DFT results

According to r2SCAN, a (10-10) slab of Sr$_2$LaAg$_6$ [P6/mmm, hexagonal] (21.3 Å film) has a γ$_{surf}$ of 0.8 J m⁻².
According to TASK, Sr$_4$SnS$_5$ [I4/m, tetragonal] has a median energy of optical excitations of 6.104 eV.
At the MACE-MPA-0 (machine-learned potential) level, CsBiSTe [R3m, rhombohedral] shows a C$_{44}$ of 14.91 GPa, a ν$_H$ of 0.287, a longitudinal wave speed c$_L$ in a polycrystal of 2.893 km s⁻¹, a polycrystalline transverse sound velocity of 1.580 km s⁻¹ and a Debye temperature from elastic constants of 158.0 K.
According to PBEsol, Sn$_\text{In}$ in Pu$_2$Pt$_2$In [P4/mbm, tetragonal] (1 in 6) (remark: not the ground state) has a mean density of states in a window of roughly ±0.4 eV centred on E$_F$ of 2.709 states/eV per atom, a DOS spin polarization near E$_F$ of 79.43 %, a net spin magnetic moment per cell of 61.85 Bohr magnetons and a maximum spin magnetic moment on a single atom of 4.706 Bohr magnetons.
According to PET-MAD-S 1.6 (machine-learned potential), Hf3V2W4 [Immm] has a K$_0$ of 155 GPa.
According to HISS+SOC, a (100) slab of K$_2$MgGeS$_4$ [C2, monoclinic] (10.6 Å film) (remark: doubtful: it includes the strain energy of another functional's geometry) has a γ$_{surf}$ of 0.3 J m⁻².
At the PBEsol level, Ta$_4$Ir$_5$ [I4/mmm, tetragonal] shows a mean density of states in a window of roughly ±0.4 eV centred on E$_F$ of 0.638 states/eV per atom.
At the r2SCAN level, BaWO4 [P21/m] shows a computed largest eigenvalue gap in the neighborhood of the Fermi level of 2.858 eV and a computed HOMO-LUMO gap of 2.858 eV.
At the r2SCAN level, Ca$_2$AgIn$_8$ [P4/mmm, tetragonal] shows a unit-cell parameter a of 4.808 Å and a c-axis length of 12.02 Å.
According to PBEsol, Zn substituting for Ga in Ba3Ga2Ge2 [Immm] (1 in 10) has a mean density of states in a window of roughly ±0.4 eV centred on E$_F$ of 0.503 states/eV per atom.
At the r2SCAN level, Pd$_7$SnP$_2$ [Fmmm, orthorhombic] shows a heat of formation of -0.5 eV atom⁻¹.
At the optB88-vdW level, TaSi$_6$C$_7$ [R3m, rhombohedral] shows a mean density of states in a window of roughly ±0.4 eV centred on E$_F$ of 0.153 states/eV per atom.
According to MS-PBEl, neutral V$_\text{La}$ in MgLaCu$_2$Si$_2$ [C2/m, monoclinic] (24-atom cell, from the pure elements) (remark: doubtful: it includes the strain energy of another functional's geometry) has an E$_{form}$ of 4.6 eV.
At the HSE06 level, a (10-10) slab of Hf$_2$TlC [P6$_3$/mmc, hexagonal] (11.5 Å film) (remark: doubtful: it includes the strain energy of another functional's geometry) shows a γ$_{surf}$ of 2.5 J m⁻².
At the v2-sregTM level, BeCu2GeSe4 [I-42m] shows a mean density of states in a window of roughly ±0.4 eV centred on E$_F$ of 0.133 states/eV per atom.
At the LDA level, MnRh5Cu2 [I4/mmm] shows a mean density of states in a window of roughly ±0.4 eV centred on E$_F$ of 1.149 states/eV per atom, a DOS spin polarization near E$_F$ of 21.81 % and a maximum spin magnetic moment on a single atom of 2.522 Bohr magnetons.
According to TM, a neutral Sr vacancy (site 1 of 3) in BaSr5Mg4 [P4/mmm] (40-atom cell) has a mean density of states in a window of roughly ±0.4 eV centred on E$_F$ of 1.115 states/eV per atom.
According to PBEsol, Cd$_2$Zn$_4$S$_3$Se$_3$ [Cm, monoclinic] has a heat of formation of -0.7 eV atom⁻¹.
According to PBEsol, a (110) thin film of TiCoNiCu (about 8 Å thick, with Al for the outermost Cu) has a mean density of states in a window of roughly ±0.2 eV centred on E$_F$ of 0.496 states/eV per atom.
At the HSE06 level, a (10-10) slab of CoCuSn$_6$ [R-3, rhombohedral] (7.0 Å film) (remark: doubtful: it includes the strain energy of another functional's geometry) shows a γ$_{surf}$ of 0.3 J m⁻².
According to AM05, a neutral Y-on-Ga antisite (next to 5 Ga) in YAuGa6 [P4/mmm] (32-atom cell, from the pure elements) (remark: doubtful: it includes the strain energy of another functional's geometry) has an E$_{form}$ of 0.0 eV.
At the LDA level, a (110) slab of ZrNb$_4$Mn$_5$ [P4/mmm, tetragonal] (6.5 Å film) shows a mean density of states in a window of roughly ±0.2 eV centred on E$_F$ of 1.125 states/eV per atom, a DOS spin polarization near E$_F$ of -39.57 % and a maximum spin magnetic moment on a single atom of 1.695 Bohr magnetons.
At the M05 level, Mg$_3$Hg$_2$SeTe$_4$ [Cm, monoclinic] shows a computed band gap of 2.4 eV.
At the PBEsol level, neutral O$_\text{i}$ in YBiO$_2$F$_2$ [P-4m2, tetragonal] (24-atom cell) shows a computed largest eigenvalue gap in the neighborhood of the Fermi level of 2.280 eV and a computed HOMO-LUMO gap of 2.280 eV.